First-principles data

[r²SCAN] substitutional vanadium on an titanium site in a-Ti47N33O20, averaged over the different sites (remark: not checked against measurements; a learned potential made the glass; sites were chosen for an easy hop of the host's atom): E_b(solute–V_Ti), neighbouring pair, positive for attraction = -0.09 eV, migration energy for exchange with a neighbouring Ti vacancy = 0.87 eV, activation energy offset from titanium self-diffusion by vacancy hopping (migration energy difference minus vacancy binding energy) = 0.04 eV
[RPBE on r²SCAN geometries] substitutional palladium on an titanium site in a-Ti42C17N41, averaged over the different sites (remark: not checked against measurements; a learned potential made the glass; some hops differ from the host atom's; only 1 site gave a value; sites were chosen for an easy hop of the host's atom): E_b(solute–V_Ti), neighbouring pair, positive for attraction = 0.70 eV